First-principles data

Formula, Symmetry, Theory, Result, expt.
C22H22MnN8O6S2, "P-1, #2", r²SCAN+rVV10, C45 0.5 GPa; C46 1.4 GPa; C56 -1.5 GPa, -
ordered Ba0.2Sr0.8O, "C2/m, #12", r²SCAN, C44 50.8 GPa; C55 54.3 GPa; C66 57.3 GPa; C15 -2.3 GPa; C25 -4.4 GPa; C35 4.9 GPa, -
vanadium(III) bromide, "P-1, #2", r²SCAN+U+rVV10, C11 53.0 GPa; C12 15.9 GPa; C13 4.8 GPa; C22 52.3 GPa; C23 5.8 GPa; C33 25.3 GPa, -
ordered Sr0.5Ca0.5Pt5, "Pmmm, #47", r²SCAN, C44 67.2 GPa; C55 74.0 GPa; C66 75.5 GPa, -
Sc4SiPSe2, "P2/m, #10", r²SCAN, C46 15.7 GPa, -
Cu2MgSe2, Pnnm, r²SCAN, C44 26.8 GPa; C55 22.1 GPa; C66 35.2 GPa, -
Ag3Sc3SnSe8 (silver scandium tin selenide), "R-3m, #166", r²SCAN, C11 107 GPa; C12 39.0 GPa; C13 39.0 GPa; C33 76.4 GPa; C44 10.2 GPa; C14 -1.0 GPa, -
intermetallic LaAg4Al, "Cmmm, #65", r²SCAN, C11 136 GPa; C12 57.3 GPa; C13 66.7 GPa; C22 132 GPa; C23 63.0 GPa; C33 146 GPa, -
pyrite iron(II) disulfide, -, r²SCAN, C11 407 GPa; C12 29.8 GPa; C44 121 GPa, "C11 381.8 GPa (cubic, single crystal), C12 31 GPa (pyrite, single crystal, 298 K), C44 105.2 GPa (pyrite, single crystal, 298 K)"
RhRuNbO6 (rhodium ruthenium niobium oxide), "P-31c, #163", r²SCAN, C11 366 GPa; C12 201 GPa; C13 203 GPa; C33 306 GPa; C44 153 GPa; C15 -34.5 GPa, -
TlLaP2S6, "P21/c, #14", r²SCAN+rVV10, C44 22.2 GPa; C55 11.4 GPa; C66 10.0 GPa; C15 -2.6 GPa; C25 -4.4 GPa; C35 -4.3 GPa, -
Ba2ZnS2F2, "P-4m2, #115", r²SCAN, C11 109 GPa; C12 28.8 GPa; C13 44.9 GPa; C33 75.8 GPa; C44 37.8 GPa; C66 26.4 GPa, -